DFT results

formula	system	functional	remark	initial-state ΔBE(Zn 1s) vs. the Zn mean in the defect-free film [eV]	initial-state Zn 1s core-level binding energy shift relative to the same atom in the defect-free structure [eV]
amorphous Ga-Zn oxide (Ga:Zn = 1:1)	Zn atom (bonded to 4 O; 3.15 Å from the defect) at interstitial H (charge -1; as H on metal; nearest metals Zn at 1.7 Å, Ga at 1.8 Å, Zn at 3.1 Å, Zn at 3.2 Å and Ga at 3.2 Å)	r²SCAN	not checked against measurements; a learned potential made the glass; usually not the lowest form at this charge; without the cell's charged background, about 0.2 eV higher per unit of positive charge; with the core hole its sign may differ	-0.21	-0.04
amorphous Ga-Zn-O with Ga:Zn = 5:1	Zn atom (bonded to 4 O; 3.61 Å from the defect) at an O vacancy holding one H (charge -1; as H on metal; the missing O was bonded to 3 Ga; nearest metals Ga at 1.6 Å, Ga at 2.1 Å, Ga at 2.2 Å, Zn at 3.2 Å and Ga at 3.6 Å)	r²SCAN	not checked against measurements; a learned potential made the glass; metals trap two of the electrons; without the cell's charged background, about 0.2 eV higher per unit of positive charge; with the core hole its sign may differ	-0.17	-0.16
amorphous In-Zn-O with In:Zn = 1:3	Zn atom (bonded to 4 O; 3.91 Å from the defect) at interstitial H (charge +1; as a hydroxyl; nearest metals Zn at 2.3 Å, Zn at 2.4 Å, In at 2.7 Å, Zn at 2.9 Å and Zn at 3.2 Å)	r²SCAN	not checked against measurements; a learned potential made the glass; includes a lasting rearrangement of the glass; without the cell's charged background, about 0.2 eV higher per unit of positive charge; with the core hole its sign may differ	0.04	0.12
amorphous Ga-Zn oxide (Ga:Zn = 1:5)	Zn atom (bonded to 4 O; 3.23 Å from the defect) at interstitial H (charge -1; as H on metal; nearest metals Zn at 1.6 Å, Ga at 2.6 Å, Zn at 2.7 Å, Zn at 3.0 Å and Ga at 3.0 Å)	r²SCAN	not checked against measurements; a learned potential made the glass; usually not the lowest form at this charge; includes a lasting rearrangement of the glass; without the cell's charged background, about 0.2 eV higher per unit of positive charge; with the core hole its sign may differ	0.04	-0.07
amorphous In-Zn-O with In:Zn = 1:1	Zn atom (bonded to 4 O; 3.81 Å from the defect) at an O vacancy (charge +2; the missing O was bonded to 4 In; nearest metals In at 2.6 Å, In at 2.7 Å, In at 2.7 Å, In at 2.8 Å and Zn at 3.4 Å)	r²SCAN	not checked against measurements; a learned potential made the glass; includes a lasting rearrangement of the glass; without the cell's charged background, about 0.2 eV higher per unit of positive charge; with the core hole its sign may differ	0.06	-0.01
a-In–Ga–Zn–O with cation ratio In:Ga:Zn = 1:3:6	Zn atom (bonded to 5 O; to 4 O without the defect; 3.68 Å from the defect) at an O vacancy holding one H (charge -1; as H on metal; the missing O was bonded to 1 Ga and 2 Zn; nearest metals Ga at 1.8 Å, Zn at 1.9 Å, Zn at 2.5 Å, Ga at 2.9 Å and Zn at 3.4 Å)	r²SCAN	not checked against measurements; a learned potential made the glass; it may ionize in a larger cell; metals trap two of the electrons, and in HSE06 such forms are almost never as stable as charge +1; without the cell's charged background, about 0.2 eV higher per unit of positive charge; with the core hole its sign may differ	-0.16	-0.50
amorphous In-Zn-O with In:Zn = 1:5	Zn atom (bonded to 3 O and 1 H; to 3 O without the defect; 1.70 Å from the defect) at an O vacancy with one H 2.2 Å away (charge -1; as H on metal; the missing O was bonded to 4 Zn; the metals nearest to the vacant site are Zn at 1.6 Å, Zn at 1.6 Å, Zn at 1.9 Å, Zn at 2.3 Å and Zn at 3.4 Å)	r²SCAN	not checked against measurements; a learned potential made the glass; it may ionize in a larger cell; metals trap two of the electrons, and in HSE06 such forms are almost never as stable as charge +1; without the cell's charged background, about 0.2 eV higher per unit of positive charge; with the core hole its sign may differ	0.67	-0.40